Computed values

ωB97X-D3(BJ) predicts that the reactant complex of the gas-phase abstraction Cu(hfac)(cod) + OH → Cu(cyclo[CH2CH2CHCHCH2CHCHCH])(hfac) + H2O (doublet; cod: 1,5-cyclooctadiene, hfac: hexafluoroacetylacetonate) has an entropy at 298 K and 1 bar relative to the separated reactants of -146.4 J/(mol K), a Cu-O distance (additional bond between the two reactants) of 1.82 Å, a Cu-O Mayer bond order (additional bond between the two reactants) of 1.04, a total Hirshfeld charge on the first reactant's atoms of 0.35 e and a net spin population on the first reactant's atoms of 0.83.
ωB97X-D3(BJ) gives the reactant complex of the gas-phase ligand exchange W(CH3)6 + Zn(C2H5)2 → W(C2H5)(CH3)5 + Zn(C2H5)(CH3) (singlet) an entropy at 298 K and 1 bar relative to the separated reactants of -180.9 J/(mol K) and a total Hirshfeld charge on the first reactant's atoms of 0.02 e.
ωB97X-D3(BJ) gives the pre-reaction adduct in the vapor-phase ligand substitution PtF$_{6}$ + SiH$_{3}$N(CH$_{3}$)$_{2}$ → Pt(N(CH$_{3}$)$_{2}$)F$_{5}$ + SiH$_{3}$F (triplet) an entropy at 298 K and 1 bar relative to the separated reactants of -142.8 J/(mol K), a total Hirshfeld charge on the first reactant's atoms of -0.58 e and a net spin population on the first reactant's atoms of 1.02.
ωB97X-D3(BJ) predicts that the reactant complex of the gas-phase ligand exchange Al(CH3)2Cl + Al(N(CH3)2)3 → Al(N(CH3)2)(CH3)Cl + Al(N(CH3)2)2(CH3) (singlet) has an entropy at 298 K and 1 bar relative to the separated reactants of -197.3 J/(mol K), a Cl-Al distance (additional bond between the two reactants) of 2.29 Å, a Cl-Al Mayer bond order (additional bond between the two reactants) of 0.64 and a total Hirshfeld charge on the first reactant's atoms of -0.03 e.
ωB97X-D3(BJ) gives the pre-reactive complex for the oxidative addition reaction IrH(PF$_{3}$)$_{3}$ + N$_{2}$H$_{4}$ → IrH(NH$_{2}$)$_{2}$(PF$_{3}$)$_{3}$ in the gas phase (singlet) an entropy at 298 K and 1 bar relative to the separated reactants of -170.3 J/(mol K) and a total Hirshfeld charge on the first reactant's atoms of -0.24 e.
ωB97X-D3(BJ) gives the reactant complex of the gas-phase abstraction Si(CH3)3(N(CH3)2) + O → Si(CH3)3(N(CH2)(CH3)) + OH (triplet) an entropy at 298 K and 1 bar relative to the separated reactants of -115.6 J/(mol K), a N-O distance (additional bond between the two reactants) of 2.21 Å, a N-O Mayer bond order (additional bond between the two reactants) of 0.29, a total Hirshfeld charge on the first reactant's atoms of 0.15 e and a net spin population on the first reactant's atoms of 0.32.
ωB97X-D3(BJ) predicts that the reactant complex of the gas-phase oxidative addition Rh(EtCp) + SiHCl3 → RhH(SiCl3)(EtCp) (triplet) has an entropy at 298 K and 1 bar relative to the separated reactants of -172.3 J/(mol K), a Rh-Cl distance (shorter additional bond between the two reactants) of 2.50 Å, a Rh-Cl Mayer bond order (shorter additional bond between the two reactants) of 0.39, a Rh-Cl distance (longer additional bond between the two reactants) of 2.65 Å, a Rh-Cl Mayer bond order (longer additional bond between the two reactants) of 0.29 and a total Hirshfeld charge on the first reactant's atoms of 0.09 e.
ωB97X-D3(BJ) predicts that the post-reaction complex for the gas-phase ligand metathesis NbF$_{5}$ + GeH$_{4}$ → NbHF$_{4}$ + GeH$_{3}$F (singlet) has an entropy at 298 K and 1 bar relative to the separated reactants of -123.3 J/(mol K) and a total Hirshfeld charge on the first reactant's atoms of -0.22 e.
ωB97X-D3(BJ) gives the product complex of the gas-phase protolysis Rh(hfac)(CO)2 + HCl → RhCl(CO)2 + Hhfac (singlet; Hhfac: hexafluoroacetylacetone (enol), hfac: hexafluoroacetylacetonate) an entropy at 298 K and 1 bar relative to the separated reactants of -122.8 J/(mol K) and a total Hirshfeld charge on the first reactant's atoms of 0.17 e.
ωB97X-D3(BJ) gives the gas-phase reactant complex of MoO$_{2}$I$_{2}$ + CH$_{3}$CH(CH$_{3}$)OH -> MoO$_{2}$(CH$_{3}$CH(CH$_{3}$)O)I + HI (protolysis) (singlet) an entropy at 298 K and 1 bar relative to the separated reactants of -172.1 J/(mol K) and a total Hirshfeld charge on the first reactant's atoms of -0.15 e.
ωB97X-D3(BJ) gives the reactant complex of the gas-phase ligand exchange Rh(Me-amd)(CO)2 + Al(CH3)3 → Rh(CH3)(CO)2 + Al(Me-amd)(CH3)2 (singlet; Me-amd: N,N'-dimethylacetamidinate) an entropy at 298 K and 1 bar relative to the separated reactants of -197.1 J/(mol K) and a total Hirshfeld charge on the first reactant's atoms of 0.37 e.
ωB97X-D3(BJ) gives the reactant complex of the gas-phase ligand exchange MoOF4 + Al(C2H5)3 → MoO(C2H5)F3 + Al(C2H5)2F (singlet) an entropy at 298 K and 1 bar relative to the separated reactants of -169.6 J/(mol K), a Mo-C distance (additional bond between the two reactants) of 3.23 Å, a Mo-C Mayer bond order (additional bond between the two reactants) of 0.12 and a total Hirshfeld charge on the first reactant's atoms of 0.17 e.
ωB97X-D3(BJ) gives the product complex of the gas-phase protolysis Ni(EtCp)2 + CH3OH → Ni(CH3O)(EtCp) + EtCpH (triplet; EtCpH: 1-ethylcyclopentadiene) an entropy at 298 K and 1 bar relative to the separated reactants of -151.2 J/(mol K), a total Hirshfeld charge on the first reactant's atoms of 0.25 e and a net spin population on the first reactant's atoms of 1.81.
ωB97X-D3(BJ) predicts that the post-reaction complex of the gas-phase protolysis Ti(N(CH$_{3}$)$_{2}$)4 + H$_{2}$O$_{2}$ → Ti(N(CH$_{3}$)$_{2}$)3(OOH) + HN(CH$_{3}$)$_{2}$ (singlet) has an entropy at 298 K and 1 bar relative to the separated reactants of -172.8 J/(mol K), a N-H distance (additional bond between the two reactants) of 1.63 Å, a N-H Mayer bond order (additional bond between the two reactants) of 0.15 and a total Hirshfeld charge on the first reactant's atoms of 0.13 e.
ωB97X-D3(BJ) predicts that the product complex of the gas-phase protolysis Ir(NH2)F5 + NH3 → Ir(NH2)2F4 + HF (quartet) has an entropy at 298 K and 1 bar relative to the separated reactants of -132.5 J/(mol K), a total Hirshfeld charge on the first reactant's atoms of -0.36 e and a net spin population on the first reactant's atoms of 2.25.
ωB97X-D3(BJ) predicts that the reactant complex of the gas-phase protolysis SiH(N(CH3)2)3 + HCl → SiCl(N(CH3)2)3 + H2 (singlet) has an entropy at 298 K and 1 bar relative to the separated reactants of -134.4 J/(mol K), a N-H distance (additional bond between the two reactants) of 1.60 Å, a N-H Mayer bond order (additional bond between the two reactants) of 0.14 and a total Hirshfeld charge on the first reactant's atoms of 0.16 e.
ωB97X-D3(BJ) predicts that the reactant complex of the gas-phase protolysis Al(CH3CH(CH3)O)(CH3)2 + CH3OH → Al(CH3CH(CH3)O)(CH3O)(CH3) + CH4 (singlet) has an entropy at 298 K and 1 bar relative to the separated reactants of -173.9 J/(mol K) and a total Hirshfeld charge on the first reactant's atoms of -0.26 e.
ωB97X-D3(BJ) predicts that the reactant complex (RC) of the protolysis Hf(NH$_{2}$)Cl$_{3}$(g) + NH$_{3}$(g) → Hf(NH$_{2}$)$_{2}$Cl$_{2}$(g) + HCl(g) (singlet) has an entropy at 298 K and 1 bar relative to the separated reactants of -166.0 J/(mol K) and a total Hirshfeld charge on the first reactant's atoms of -0.27 e.
ωB97X-D3(BJ) gives an intermediate of the gas-phase reaction Si(OCH3)3(CH2CH2CH3) + Si(OH)(OSiH3)3 → Si(OH)(OCH3)2(CH2CH2CH3) + Si(OCH3)(OSiH3)3 (singlet, with both the old and the new bonds; second reactant: a molecular model of a lone silanol; surface modeled: silica) an entropy at 298 K and 1 bar relative to the separated reactants of -278.0 J/(mol K) and a total Hirshfeld charge on the first reactant's atoms of 0.12 e.
ωB97X-D3(BJ) gives the product complex of the gas-phase protolysis TaH2(CH3O)Cp2 + CH3OH → TaH(CH3O)2Cp2 + H2 (singlet) an entropy at 298 K and 1 bar relative to the separated reactants of -143.6 J/(mol K) and a total Hirshfeld charge on the first reactant's atoms of 0.23 e.
ωB97X-D3(BJ) predicts that the product complex of the gas-phase ligand exchange WH2Cp2 + TiCl4 → WHCp2Cl + TiHCl3 (singlet) has an entropy at 298 K and 1 bar relative to the separated reactants of -170.0 J/(mol K), a W-Ti distance (additional bond between the two reactants) of 3.35 Å, a W-Ti Mayer bond order (additional bond between the two reactants) of 0.22, a H-Ti distance (additional bond between the two reactants) of 2.15 Å, a H-Ti Mayer bond order (additional bond between the two reactants) of 0.16 and a total Hirshfeld charge on the first reactant's atoms of 0.45 e.
ωB97X-D3(BJ) predicts that the reactant complex of the gas-phase protolysis GeCl2(OH)2 + H2O → GeCl(OH)3 + HCl (singlet) has an entropy at 298 K and 1 bar relative to the separated reactants of -132.9 J/(mol K) and a total Hirshfeld charge on the first reactant's atoms of -0.06 e.
ωB97X-D3(BJ) gives the pre-reaction complex of the gas-phase protolysis TiI4 + CH3SH → Ti(CH3S)I3 + HI (in the singlet electronic state) an entropy at 298 K and 1 bar relative to the separated reactants of -147.1 J/(mol K) and a total Hirshfeld charge on the first reactant's atoms of -0.21 e.
ωB97X-D3(BJ) gives the reactant complex of the gas-phase protolysis Ru(Me-amd)2(CO)2 + CH3OH → Ru(Me-amd)(CH3O)(CO)2 + HMe-amd (singlet; HMe-amd: N,N'-dimethylacetamidine, Me-amd: N,N'-dimethylacetamidinate) an entropy at 298 K and 1 bar relative to the separated reactants of -159.3 J/(mol K) and a total Hirshfeld charge on the first reactant's atoms of 0.04 e.